Computed values

formula; symmetry; system; functional; remark; formation energy [eV]
SnSi3C2Ge2; P3m1; neutral Si vacancy (site 6 of 6), 48-atom cell, from the pure elements; rev-vdW-DF2; doubtful: it includes the strain energy of another functional's geometry; 1.0
K2NaTlI4; P2/m, no. 10; neutral O_i defect, 32-atom supercell, referenced to the pure elements; LDA; doubtful: it includes the strain energy of another functional's geometry; -0.2
Ti7Nb3Ga3Sb3; P-62m, no. 189; neutral Vac_Ti defect (8-fold site), 32-atom supercell, referenced to the pure elements; PBEsol; -; 1.8
HfSe5; Cmcm; neutral Se vacancy (6-fold site), 36-atom cell, Hf-rich; r2SCAN+D3(BJ); -; 0.4
FeSb2O6; P42/mnm, no. 136; neutral Vac_O defect (site 1 of 2), 36-atom supercell, referenced to the pure elements; r²SCAN; -; 3.4
TaW2Mo; Imm2, no. 44; neutral Vac_Ta defect, 36-atom supercell, referenced to the pure elements; r2SCAN+SOC; doubtful: it includes the strain energy of another functional's geometry; 4.9
CuF3; Im-3; neutral F interstitial, 32-atom cell, F-rich; PBEsol; doubtful: the cells may differ in a second way, such as a distortion that only some of them made, so their differences needn't come from the stated change; 1.6
Zr3Ni8Al; Cm, no. 8; neutral Vac_Ni defect (site 1 of 4), 36-atom supercell, referenced to the pure elements; r2SCAN+rVV10; doubtful: it includes the strain energy of another functional's geometry; 1.9
La2BiO5; C2, no. 5; neutral Vac_La defect (site 3 of 4), 32-atom supercell, referenced to the pure elements; SevenNet-0 (machine-learned potential); -; 11.2
TiMnO4; Cccm; neutral Mn vacancy, 36-atom cell, from the pure elements; PBEsol; -; 6.7
ZrCuGaGe; P4/nmm, no. 129; neutral Cu_Zr defect, 32-atom supercell, referenced to the pure elements; MACE-MPA-0 (machine-learned potential); -; 2.8
ordered Mg0.5Zn0.5RhGa; P-3m1, no. 164; neutral Zn_Mg defect, 36-atom supercell, referenced to the pure elements; r²SCAN; -; 0.7
Sc5Co2Au; Fmmm, no. 69; neutral Vac_Co defect (site 2 of 2), 32-atom supercell, referenced to the pure elements; GAM; doubtful: it includes the strain energy of another functional's geometry; 0.7
Hg4Zn3Te7; Cm, no. 8; neutral Vac_Te defect (site 2 of 7), 42-atom supercell, referenced to the pure elements; r2SCAN+D3(BJ)-ATM; -; 1.9
La8GeSe7; I4/mmm, no. 139; neutral Ge_Se defect (site 1 of 3), 32-atom supercell, referenced to the pure elements; PBEsol; -; 2.0
GaAl2P2Sb; Imm2, no. 44; neutral Sb_Ga defect, 30-atom supercell, referenced to the pure elements; OFR2; doubtful: it includes the strain energy of another functional's geometry; 2.0
BaCuSi; P213, no. 198; neutral Vac_Si defect, 24-atom supercell, referenced to the pure elements; r²SCAN; -; 1.3
SrRu2GeAs; I4mm, no. 107; neutral Vac_Sr defect, 25-atom supercell, referenced to the pure elements; r²SCAN; -; 3.8
Zr4RuRh; P4/mmm, no. 123; neutral Zr_Rh defect, 24-atom supercell, referenced to the pure elements; HSE06; doubtful: it includes the strain energy of another functional's geometry; 3.2
MnGa2S3Te; P1; neutral Ga-on-Te antisite, 35-atom cell, from the pure elements; HSE06; doubtful: it includes the strain energy of another functional's geometry; 2.2
Mg2Sc6CO; Fm-3m, no. 225; neutral Vac_O defect, 40-atom supercell, referenced to the pure elements; MACE-MPA-0 (machine-learned potential); -; 6.6
Ti2WPd3Ge3; Amm2, no. 38; neutral Vac_Ge defect (next to 6 Pd, 2 Ti and 1 W), 36-atom supercell, referenced to the pure elements; PET-MAD-S 1.6 (machine-learned potential); -; 1.5
TaTi3C4; Cmmm, no. 65; neutral Vac_C defect (next to 1 Ta and 5 Ti), 48-atom supercell, referenced to the pure elements; HSE06; doubtful: it includes the strain energy of another functional's geometry; 0.8
CoGa5; I4/mcm, no. 140; neutral Vac_Co defect, 24-atom supercell, Co-rich conditions; r²SCAN; -; 1.6